First-principles data

DFT-PBEsol run on zinc oxide, zinc-vacancy-assisted migration of zinc-site lithium, path: the lowest for long-range travel within one plane, charge -3 (remark: the pair may not be bound; a rival form or path lies close; not checked against measurements) finished: migration volume ΔV_m = ∂E_m/∂P = -4.5 Å3, biaxial strain sensitivity of the activation energy for migration, (001) plane, tension positive = 61 meV/%, (∂E_m/∂ε)_min over orientations, uniaxial stress along [100], tension positive = -18 meV/%, upper limit over orientations of the slope of hopping barrier versus tensile strain, uniaxial loading along [100] = 66 meV/%
PBEsol ΔSCF on r²SCAN+rVV10 geometries run on β-Si3N4 (0001) with surface densities of 6.0 nm⁻² for NH2 and 6.0 nm⁻² for NH, C atom (in C4H13N2Si; bonded to 3 H and N; one of 4 alike) of the adsorbed product of the step N-H* + SiH(NMe2)3 → N-SiH(NMe2)2* + HNMe2, surface coverage 0.67 nm⁻² (remark: not checked against measurements; the product may have lower forms) finished: C 1s core-level shift relative to C bonded to 3 H and N in gas-phase SiH(NMe2)3 = -0.90 eV
ωB97M-V//ωB97X-D3(BJ) run on gaseous NI⁻, quartet, in loosely held pieces, anion of: nitrogen monoiodide finished: E_el(doublet) − E_el(quartet) = 0.35 eV
r²SCAN + T-matrix and Boltzmann transport run on MgO (Fm-3m), Sc on Mg's site, charge +1, no free-carrier scattering, 1e20 defects/cm³ (remark: this method missed its lab check on dopants that give free carriers; the defect's scattering is probably a little low) finished: κ_L (300 K, defect IFC perturbation only) = 50.1 W m-1 K-1
PBE0-D3(BJ)/SMD//B3LYP-D4 run on the aqueous cleavage of the Si-O bond of Si(OH)3-OSi(OH)F2 (a cluster model of SiO2) by water (helped by H3PO4), 3 further explicit waters, etchant at 1 mol/L, associative path (remark: this method missed its lab check) finished: reactant-complex free energy at 25 °C, referenced to the free reactants = -13.2 kJ/mol, ΔG(INT1, adduct) at 25 °C relative to separated reactants = 37.7 kJ/mol, second-intermediate free energy referenced to the free reactants (adduct, 25 °C) = 63.7 kJ/mol, G_rel of the product complex (25 °C, reference: infinitely separated reactants) = 5.4 kJ/mol
RPBE + Boltzmann transport with electron-phonon scattering run on intermetallic Zr2Cd (#139) (remark: the same calculation in r2SCAN missed its lab check) finished: electron-phonon resistivity at 295 K along [100] = 36.6 μΩ cm, ρ_c(295 K), phonon-limited = 41.4 μΩ cm, 295 K lattice-scattering resistivity ρ_ph (harmonic mean over the three principal axes) = 38.1 μΩ cm, carrier mean free path of the electrons at 295 K, as the ρλ product over the electron-phonon resistivity = 3.67 nm
r²SCAN-D4//ωB97X-D3(BJ) run on gas-phase electron-impact dissociative ionization e + GeH(OH)2 → Ge(OH)2⁺ + H + 2e (remark: not checked against measurements) finished: 0 K thermochemical threshold energy = 10.72 eV
r²SCAN on HSE06 geometries run on zinc-blende SiGe (F-43m), C on Si's site next to a vacancy of Si, an ordered alloy, charge +1, spin 1/2, about Cs symmetry, nucleus: Si with 4 Ge at 2.39 to 2.44 Å, 5.63 Å from the atom with the most spin (remark: sensitive to the k-mesh) finished: spin-up minus spin-down electron count in the atom's Voronoi cell = 0.022 electrons
ωB97M-V/C-PCM//B3LYP-D4 run on the aqueous cleavage of the Ge-O bond of Ge(OH)3-OSiH3 (a cluster model of SiGe's oxide) by HF2⁻ with NH4⁺, 3 further explicit waters, etchant at 1 mol/L, its parts already together, associative path (remark: this method missed its lab check; the vibrations don't confirm a saddle) finished: ΔG‡(25 °C, largest rise from reactants or any earlier minimum) = 27.7 kJ/mol, common logarithm of the transition-state theory (TST) rate per bond per second with 1 molar pre-associated etchant at 25 °C = 7.9
r²SCAN on HSE06 geometries run on 4H-silicon carbide (#186), tungsten interstitial, 4H polytype, charge +3, spin 1/2, about Cs symmetry, nucleus: Si with 4 C at 1.83 to 1.99 Å and 1 W at 2.50 Å, 2.5 Å from the atom with the most spin, mean of 2 alike finished: spin-up minus spin-down electron count in the atom's Voronoi cell = 0.024 electrons
PBE0-D3(BJ) run on gas-phase reaction Pt(MeCp)Me3 + NH3 → Pt(MeCp)Me2(NH2) + CH4 finished: size of the imaginary frequency along the reaction coordinate at the transition state = 1086 cm^-1, N-H distance of the breaking bond at the TS = 1.461 angstrom, Pt-C distance of the breaking bond at the TS = 2.362 angstrom, r‡(C···H), forming = 1.287 angstrom, r‡(Pt···N), forming = 2.128 angstrom
transition-state theory on ωB97M-V//PBE0-D3(BJ) run on the gas-phase reaction Sn(acac)2 + H2O → Sn(OH)(acac) + Hacac, acac: acetylacetonato (remark: not checked against measurements; the barrier from the reactants' complex may be much higher) finished: log10(k′/s⁻¹), with k′ the pseudo-first-order rate constant at 100 Pa co-reactant and 200 °C = -4.7, log10(k′/s⁻¹), with k′ the pseudo-first-order rate constant at 100 Pa co-reactant and 300 °C = -3.5, log10(k′/s⁻¹), with k′ the pseudo-first-order rate constant at 100 Pa co-reactant and 400 °C = -2.6
r²SCAN with semicore states run on amorphous In-Zn mixed oxide with a molar In-to-Zn ratio of 1:3, O atom (bonded to 4 Zn at 1.95 to 1.97 Å), pristine, quenched model 2 (remark: such values missed their lab check; a learned potential made the glass) finished: C_Q(¹⁷O) = 3.50 MHz
r²SCAN+rVV10 run on Cd-doped zinc-blende ZnO (8.33% of cations replaced), 0 GPa, Zn44Cd4O48 quasirandom supercell, single configuration finished: mean Zn charge state from Bader partitioning, positive for electron loss = 1.28 e, mean Cd charge state from Bader partitioning, positive for electron loss = 1.20 e, mean O charge state from Bader partitioning, positive for electron loss = -1.27 e
ωB97X-D3(BJ) run on gaseous CuCl(OH2)⁺, doublet, cation of: aquachlorocopper finished: Hirshfeld charge on Cu = 0.67 e, Hirshfeld charge on Cl = 0.05 e, Hirshfeld charge on the aqua ligand = 0.29 e, Hirshfeld N_α − N_β for the Cu atom = 0.39, Hirshfeld N_α − N_β for the Cl atom = 0.59, Hirshfeld spin population on the aqua ligand = 0.02
DFT-r2SCAN run on oxygen at the coincidence-lattice interface of molybdenum (110) with the aluminum-terminated (0001) face of α-phase Al2O3, 1 solute per 0.77 nm², 11:4 surface unit cell match, twist angle 7.1°, Al2O3 strain 2.4% and -3.9% (remark: this method missed its lab check; an idealized interface, with no sites tried inside the Al2O3; the cell's two interfaces act on each other across the thin layer) finished: change in ideal work of separation per segregant atom, Rice-Wang thermodynamic model, segregant on the Al2O3 fracture surface (negative if embrittling) = 5.06 eV, segregation-induced change in W_sep per unit area (solute staying on the Al2O3 fracture surface) = 1.05 J/m2
r²SCAN+rVV10//rev-vdW-DF2 run on H-transfer step from adsorbed NHNH to the Cu(111) surface, NHNH* → NHN* + H* (remark: not checked against measurements) finished: surface reaction energy ΔE, each adsorbate in its own cell = 0.41 eV
r²SCAN+rVV10 run on monoclinic (P21/c) ZrO2 with Ce on 6.25% of the cation sites, clamped to the polar phase's (001) plane at -2% biaxial strain, in its own lowest orientation, one quasi-random Zr30Ce2O64 cell finished: mass per unit volume = 6.082 g/cm³, effective infrared-active mode frequency = 359 cm^-1
transition-state theory with Eckart tunneling on PBE0-D3(BJ)//ωB97X-D3(BJ) run on reaction HfI4(g) + SiH4(g) → Hf(SiH3)I3(g) + HI(g) (remark: not checked against measurements) finished: log10 of the high-pressure-limit rate constant (cm³ molecule⁻¹ s⁻¹) at 100 °C = -37.3, log10 of the high-pressure-limit rate constant (cm³ molecule⁻¹ s⁻¹) at 200 °C = -31.9, log10 of the high-pressure-limit rate constant (cm³ molecule⁻¹ s⁻¹) at 300 °C = -28.3, log10 of the high-pressure-limit rate constant (cm³ molecule⁻¹ s⁻¹) at 400 °C = -25.8
DD-r²SCAN run on alpha-quartz SiO2 (P3221), C on Si's site next to a vacancy of O, in its lowest form at each charge (remark: depends on the cell's size; not checked against measurements) finished: relaxation volume of the defect with charge -2, electron chemical potential at the VBM = -9.3 Å3, relaxation volume (charge state -2, electron reservoir at the CBM) = -50.7 Å3, strain derivative of the defect formation energy, dE_f/dε, for biaxial tension in the (001) plane, q = -2, E_F at the VBM = 8 meV/%, strain derivative of the defect formation energy for uniaxial stress along [100] (tensile strain positive), charge state -2, E_F at the VBM, minimum over defect orientations = -50 meV/%, maximum strain derivative of the defect formation energy over orientations, uniaxial tension along [100], charge state -2, Fermi level at the VBM = 55 meV/%
transition-state theory on r²SCAN+rVV10 run on amorphous Si40O70 (SiOₓ, x = 1.75), reaction Si-O + H2O → Si-OH + H-O of one molecule with one Si-O bond, one scissile bond of 1.63 Å selected for a low-lying transition state, with 4 O around the target Si and 2 Si around the leaving O, whose other bond is at 137° to it (remark: not checked against measurements; the glass is a bond-switching model; may be several orders of magnitude too high; no tunnelling or back reaction) finished: log10 of the rate constant in s⁻¹ from the pre-reaction complex at 25 °C = -1.2, log10 per-bond rate (s⁻¹, equilibrated with 1 bar of gas, 25 °C) = -1.2
ωB97M-V with measured sublimation enthalpies and rev-vdW-DF2's formation energy of the solid run on reaction 13/6 [Al(N(CH3)2)3]2(g) + TiBr4(g) → Al3Ti(s) + 4/3 AlBr3(g) + 13 CH3NCH2(g) + 13/2 H2(g) (remark: this method missed its lab check) finished: enthalpy of reaction at 298 K = 20.90 eV
DLPNO-CCSD(T)/CBS//B3LYP-D4 plus ωB97M-V/SMD solvation with no outer waters and a literature proton hydration energy run on solution-phase equilibrium [Ta(O2)(OH)4(H2O)]⁻ ⇄ [Ta(O2)(OH)5]²⁻ + H⁺ (solvent: water), ligand, in any protonation state: peroxide (remark: the same calculation in ωB97M-V/SMD missed its lab check; the method's mean absolute error on like measurements is 4.4 log units) finished: pK_a at 25 °C = 10.7
PBE0-D3(BJ) on r²SCAN+rVV10 geometries run on B- and P-doped silica glass with B:P:Si = 3:2:14 (simulated as Si28B6P4O75), one Kr atom, lowest-energy interstitial site of one cell, centre 3.09 Å from the nearest pristine host atom, shortest contact with the host Kr···O 3.23 Å (remark: not checked against measurements; the glass is a bond-switching model) finished: ΔE_sol (free gas → dissolved state, negative if exothermic) = -0.20 eV
ωB97M-V/C-PCM//B3LYP-D4 run on breaking of the Ge-Si bond in a cluster model of SiGe, GeH2(SiH3)-SiH3, by HF with H3O⁺ participation in the aqueous phase, 3 more waters included explicitly, 1 mol dm⁻³ etchant with its components already associated, proceeds directly with no adduct (remark: this method missed its lab check) finished: reactant-complex free energy at 25 °C, referenced to the free reactants = 45.1 kJ/mol, free energy of TS1 with respect to the isolated reactants at 25 °C (Ge–F bond forming, Ge–Si bond breaking, hydrogen transfer) = 267.0 kJ/mol, free energy at 25 °C of the bond-cleaved intermediate with a new group on the centre, relative to the isolated reactants = 260.8 kJ/mol, relative Gibbs energy of TS2 (hydrogen transfer, 25 °C, separated reactants as zero) = 263.9 kJ/mol, G_rel of the product complex (25 °C, reference: infinitely separated reactants) = 20.6 kJ/mol
RPA@PBEsol//r²SCAN+rVV10 run on MeNH2 adsorbed on bare α-Al2O3(0001), molecular adsorption, coverage 0.73 nm⁻² finished: binding energy to the surface (negative if bound) = -1.92 eV
PBEsol ΔSCF on r²SCAN+rVV10 geometries run on bare a-InGaZnO4, surface Zn atom (bonded to 3 O, and to Cl of the adsorbate; 1.6 Å below the adsorbate-free surface's top heavy atom; one of 2 alike) beside reacted MoO2Cl2 (split into ClMoO2 (on Ga and O) and Cl (on Zn)), surface coverage 0.86 nm⁻² (remark: its lab check passed, but had no case like this; one small patch, and a learned potential made the glass; other products may be lower) finished: binding energy offset of the zinc 2p3/2 photoemission peak from the substrate's own peak = 0.25 eV
r²SCAN-D4//ωB97X-D3(BJ) run on gas-phase bond fission of SbFBr yielding SbBr + F (remark: not checked against measurements) finished: BDE at 0 K = 4.34 eV
transition-state theory on ωB97M-V//PBE0-D3(BJ) run on gas-phase reaction TiMe4 + H2S → TiMe3(SH) + CH4 (remark: not checked against measurements; the barrier from the reactants' complex may be much higher) finished: log10(k′/s⁻¹), with k′ the pseudo-first-order rate constant at 100 Pa co-reactant and 200 °C = -2.5, log10(k′/s⁻¹), with k′ the pseudo-first-order rate constant at 100 Pa co-reactant and 300 °C = -1.5, log10(k′/s⁻¹), with k′ the pseudo-first-order rate constant at 100 Pa co-reactant and 400 °C = -0.8
r²SCAN on r²SCAN+rVV10 geometries run on O(2×2)/Ru(0001) surface with hcp-site O at 1/4 ML coverage, intact adsorbed CoCp(CO)2, surface coverage 0.99 nm⁻² finished: Φ_(surface+adsorbate) = 4.35 eV
harmonic transition-state theory on rev-vdW-DF2 run on the reaction Ti(CH3CH(CH3)O)3(NH)* → Ti(CH3CH(CH3)O)2(NH)* + CH3CH(CH3)O* on N/Ti-terminated TiN(100) (remark: this method missed its lab check on barriers) finished: log10 k_f(200 °C) in s⁻¹ = -1.2, log10 k_f(300 °C) in s⁻¹ = 1.2, log10 k_f(400 °C) in s⁻¹ = 3.0, log10 of the reverse rate constant in s⁻¹ at 300 °C, per site at unit coverages = 7.5
r²SCAN + T-matrix and Boltzmann transport run on wurtzite beryllium oxide (#186), O vacancy, net charge +2 per defect, number density 1 x 10^20/cm^3, scattering by free charge carriers excluded (remark: this method missed its lab check on dopants that give free carriers; the defect's scattering is probably a little low; a lower structure may have been missed; this charge state may not be the stable one) finished: mean phonon-defect scattering rate τ⁻¹ at a frequency of 3 THz = 1.8 ns⁻¹, mean phonon-defect scattering rate τ⁻¹ at a frequency of 4 THz = 5.9 ns⁻¹, mean phonon-defect scattering rate τ⁻¹ at a frequency of 6 THz = 33 ns⁻¹, mean phonon-defect scattering rate τ⁻¹ at a frequency of 8 THz = 150 ns⁻¹, mean phonon-defect scattering rate τ⁻¹ at a frequency of 12 THz = 150 ns⁻¹, mean phonon-defect scattering rate τ⁻¹ at a frequency of 16 THz = 180 ns⁻¹